First-principles data

NaTlS in P21/m by r2SCAN+rVV10 -> bulk modulus 27 GPa
K2SrCdSb2 in Pmc21 by r2SCAN+rVV10 -> bulk modulus 27 GPa